First-principles data

| Crystal | Symmetry | Theory | Computed energy band gap [eV] |
|---|---|---|---|
| Mg2AlNbO6 | Fm-3m, #225 | evGW0@r²SCAN | 3.3 |